amorphous Ge$_{38}$As$_{29}$Se$_{33}$ by r²SCAN with HSE06's shift (remark: a learned potential made the glass; this method failed a lab check: Tauc gap, between like materials) -> calculated E$_{Tauc}$ 0.803 eV
amorphous 83.5Ta$_{2}$O$_{5}$-16.5ZnO (mol%) by r²SCAN with HSE06's shift (remark: a learned potential made the glass) -> calculated E$_{Tauc}$ 4.57 eV, optical constant n at 633 nm 2.122
amorphous 35.1Y$_{2}$O$_{3}$-64.9TiO$_{2}$ (mol%) by r²SCAN with HSE06's shift (remark: a learned potential made the glass) -> calculated E$_{Tauc}$ 4.58 eV, optical constant n at 633 nm 2.139
amorphous 54HfO$_{2}$-46BaO (mol%) by r²SCAN with HSE06's shift (remark: a learned potential made the glass) -> calculated E$_{Tauc}$ 5.24 eV, optical constant n at 633 nm 1.908
amorphous Zr38La26Si20Hf16 oxynitride with 50% N by r²SCAN with HSE06's shift (remark: a learned potential made the glass) -> calculated E$_{Tauc}$ 3.27 eV, optical constant n at 633 nm 2.378
amorphous Si$_{0.79}$Sr$_{0.21}$O$_{0.519}$N$_{0.847}$ by r²SCAN with HSE06's shift (remark: a learned potential made the glass) -> calculated E$_{Tauc}$ 4.73 eV, optical constant n at 633 nm 1.856
amorphous 70.9Al$_{2}$O$_{3}$-29.1SrO (mol%) by r²SCAN with HSE06's shift (remark: a learned potential made the glass) -> calculated E$_{Tauc}$ 5.39 eV, optical constant n at 633 nm 1.670
amorphous 35.1Al$_{2}$O$_{3}$-33.8TiO$_{2}$-31.1SiO$_{2}$ (mol%) by r²SCAN with HSE06's shift (remark: a learned potential made the glass) -> calculated E$_{Tauc}$ 4.43 eV, optical constant n at 633 nm 1.804